Simulation summary

half-Heusler ScPdSb(110) slab (F4̄3m), film thickness 8.9 Å; BLYP; ionization energy 3.6 eV
LiMgH3 (R3c), (11-20) surface, 7.4 Å film; PBE+D3; ionization energy 5.5 eV
WMoS₄, free-standing 2D crystal, with +2% equibiaxial strain applied in the sheet plane; SCAN; ionization energy 5.9 eV
Ga₆P₅As(100) slab (C2), film thickness 11.8 Å; PBE; ionization energy 5.2 eV
Ti₃SeS₂(010) slab (Cm), film thickness 6.5 Å; RPBE; ionization energy 3.4 eV
CuPt-ordered Ga₂PAs(112̄0) slab (R3m), film thickness 7.8 Å; PBEsol+D3(BJ); ionization energy 5.1 eV
InGaAlAs₃, film with its surfaces parallel to the (010) planes, ~10 Å slab cut parallel to {100} of the tetragonal parent structure, with P occupying the outermost As sites; HSE06@PBE; ionization energy 5.5 eV
SnGeTe₂(110) slab (P4/mmm), film thickness 9.2 Å; HSE06 (remark: doubtful: the step to a band edge, which was taken from another method's bands, may not hold here); ionization energy 4.2 eV
GaAlSb₂(010) slab (Pmc2₁), film thickness 22.5 Å; HSE06@PBE; ionization energy 4.9 eV
GeSiO4 (I41md), (110) surface, 6.5 Å film; HSE06@PBE; ionization energy 9.9 eV
WSeTe (P-3m1), sheet, 1 layer; HSE06@PBE (remark: doubtful); ionization energy 4.8 eV
calcium molybdate, film with its surfaces parallel to the (001) planes, ~8 Å thick, outermost O replaced by Se; PBEsol; ionization energy 5.7 eV
Rh2O3(II)-type indium oxide(010) slab, film thickness 8.3 Å; PBEsol; ionization energy 6.4 eV [experiment: In2O3 (Ia-3): ionisation energy = 8.15 eV]
Cd₂SeTe(100) slab (P4/nmm), film thickness 4.2 Å; r2SCAN; ionization energy 5.0 eV
tetragonal scheelite bismuth vanadate(001) slab, film thickness 5.8 Å; PBEsol; ionization energy 7.3 eV
Mg₄ZnS₅(100) slab (C2/m), film thickness 21.2 Å; HSE06@PBE; ionization energy 5.8 eV
Ga₃PAs₂(100) slab (Imm2), film thickness 3.9 Å; HSE06@PBE; ionization energy 5.7 eV
MgZnO₂(010) slab (Pmc2₁), film thickness 5.6 Å; LDA; ionization energy 5.7 eV
stishovite (silica), (100) surface, film thickness 8.5 Å; PBE; ionization energy 8.6 eV [experiment: SiO2 (amorphous): ionisation energy = 9.4 eV]
In3AsSb2 (I-4m2), (100) surface, 4.5 Å film; PBEsol; ionization energy 4.8 eV
GaAlP2 (I-42d), (110) surface, 7.7 Å film; r2SCAN+D3(BJ); ionization energy 5.8 eV
alpha-quartz GeO2 (P3221), (0001) surface, 9.5 Å film; WC; ionization energy 8.2 eV
rock salt calcium oxide(001) slab, film thickness 9.7 Å; PBE; ionization energy 4.0 eV
orthorhombic indium monosulfide(001) slab, film thickness 7.9 Å; HSE06@PBE; ionization energy 5.9 eV